Simulation summary

HSE run on Mg3Pd4In2 in P-3m1, Sn atom occupying an In lattice site, 1 in 8 finished: substitution energy E_sub = -0.05 eV
r²SCAN run on potassium octahydrotriborate in Cmcm, Ga atom occupying a B lattice site (4-fold site), 1 in 12 finished: computed largest energy gap near the Fermi level = 6.017 eV, computed electronic gap between occupied and empty levels = 6.017 eV
r²SCAN run on LaYRu2Pb2Si2 in P-1 finished: heat of formation = -0.71 eV per atom
r²SCAN run on MoRh2Co in I4/mmm finished: magnetic moment per atom = 0.49 Bohr magnetons per atom
r2SCAN0 run on germanium disulfide in I-42d, Re atom occupying a Ge lattice site, 1 in 10 finished: computed electronic gap between occupied and empty levels = 2.636 eV, net spin magnetic moment per cell = 1 μB, largest single-site spin moment (m_max) = 0.735 μB
r2SCAN+SOC run on Ir3PtGe4 in Pm finished: N(E) within ~0.4 eV of E_F = 0.353 states/eV per atom
r²SCAN run on Nb4Al2CN in P-3m1 finished: heat of formation = -0.73 eV per atom
GGA-PBEsol run on CsNaTlBi in R3m, Sn atom occupying a Bi lattice site, 1 in 8 finished: substitution energy E_sub = 0.87 eV
AM05 run on Y3PdIn2Al3 in P31m, neutral B interstitial defect, 27-atom cell finished: N(E) within ~0.4 eV of E_F = 0.392 states/eV per atom
DFT-LDA run on Ir3Zn (11-20) surface in P-6m2, 8.2 Å film (remark: doubtful: it includes the strain energy of another functional's geometry) finished: specific surface energy = 3.45 J/m2
SOGGA run on CaZn3Al (1 0 0) surface in I4mm, 10.4 Å film finished: workfunction = 3.76 eV
r²SCAN run on Pd5Se4 (0 0 1) surface in P21/c, 10.8 Å film finished: computed electronic band gap = 0.00 eV
HSE run on CdInAlSe4 in I-4, Cl substituting for Se, 1 in 20 (remark: doubtful: it includes the strain energy of another functional's geometry) finished: substitution energy E_sub = 0.59 eV
PET-OMat-S (machine-learned potential) run on VPt2Pd6 in Fmmm (remark: without LO-TO splitting) finished: ω_max(Γ) = 203 1/cm
r2SCAN+SOC run on ZrP2O6F2, H atom occupying a F lattice site in a sheet, 1 in 6 (remark: doubtful) finished: ionization potential (IP) = 7.84 eV
vdW-DF-cx run on wurtz-stannite Cu2CdSiS4 finished: computed largest energy gap near the Fermi level = 1.026 eV, computed electronic gap between occupied and empty levels = 1.026 eV; vs experimental value: band gap = 2.45 eV (wurtz-stannite, 300 K, indirect)